| Formula | Symmetry | System | Functional | Result | experiment |
|---|---|---|---|---|---|
| triclinic V₂W₄O₁₇ | P1̄ | - | r²SCAN | volumetric mass density 5.16 g cm⁻³; cohesive energy E_c 6.22 eV atom⁻¹ | - |
| monoclinic ordered In₀.₂₅Al₀.₇₅N | Cm | - | r²SCAN | volumetric mass density 4.51 g cm⁻³; decomposition energy (negative if stable) 86 meV/atom; cohesive energy E_c 5.21 eV atom⁻¹ | - |
| ErRh3Si2 | C2/m | - | r²SCAN | volumetric mass density 9.41 g cm⁻³; density of states at the Fermi energy 0.416 per eV per atom | - |
| triclinic KSc₂₂C₁₇ | P1̄ | - | r²SCAN | volumetric mass density 3.27 g cm⁻³; decomposition energy (negative if stable) 98 meV/atom; cohesive energy E_c 6.00 eV atom⁻¹; density of states at the Fermi energy 0.36 per eV per atom | - |
| orthorhombic Na₂MgI₂Br₂ | Cmmm | - | r²SCAN+rVV10 | volumetric mass density 3.75 g cm⁻³; decomposition energy (negative if stable) 25 meV/atom; cohesive energy E_c 2.97 eV atom⁻¹ | - |
| orthorhombic Cu₂GeSe₃ | Imm2 | - | r²SCAN | volumetric mass density 5.60 g cm⁻³; decomposition energy (negative if stable) 12 meV/atom; cohesive energy E_c 3.50 eV atom⁻¹ | density = 5.65 g/cm³ |
| K8Pb8O11 | P2 | no spin | r²SCAN | volumetric mass density 5.91 g cm⁻³; cohesive energy E_c 3.56 eV atom⁻¹ | - |
| orthorhombic TiO(SO₄) | Pnma | - | r²SCAN | volumetric mass density 3.12 g cm⁻³; decomposition energy (negative if stable) 22 meV/atom; cohesive energy E_c 5.32 eV atom⁻¹ | TiO(SO4) (phase not stated): density = 2.96 g/cm³ |
| orthorhombic ordered W₀.₅Mo₀.₅Se₂ | Ama2 | - | r²SCAN+rVV10 | volumetric mass density 7.64 g cm⁻³ | - |
| TiVC2 | P63/mmc | - | r²SCAN | volumetric mass density 5.37 g cm⁻³; decomposition energy (negative if stable) 85 meV/atom; cohesive energy E_c 6.85 eV atom⁻¹; density of states at the Fermi energy 0.48 per eV per atom | - |
| cubic In₃O₄ | Fd3̄m | - | GGA-PBEsol | volumetric mass density 6.83 g cm⁻³; decomposition energy (negative if stable) 88 meV/atom; density of states at the Fermi energy 0.20 per eV per atom | - |
| tetragonal Sc₅RhPd₃Cu | P4/nmm | - | r²SCAN | volumetric mass density 6.74 g cm⁻³; decomposition energy (negative if stable) 29 meV/atom; cohesive energy E_c 4.96 eV atom⁻¹; density of states at the Fermi energy 0.57 per eV per atom | - |
| trigonal La₂CBr₂ | P3̄m1 | - | r²SCAN+D4 | volumetric mass density 5.22 g cm⁻³ | - |
| orthorhombic ScCoSi | Pnma | - | r²SCAN | volumetric mass density 5.04 g cm⁻³; decomposition energy (negative if stable) -58 meV/atom; cohesive energy E_c 5.26 eV atom⁻¹; density of states at the Fermi energy 0.33 per eV per atom | - |
| cubic Nb₆CuTe | Pm3̄ | - | r²SCAN | volumetric mass density 8.87 g cm⁻³; decomposition energy (negative if stable) 86 meV/atom; cohesive energy E_c 5.64 eV atom⁻¹; density of states at the Fermi energy 1.19 per eV per atom | - |
| Ho₂Ti₂O₇ pyrochlore | - | - | HSE | volumetric mass density 7.06 g cm⁻³; decomposition energy (negative if stable) 9 meV/atom | density = 6940 kg/m³, or 6.94 g/cm³ |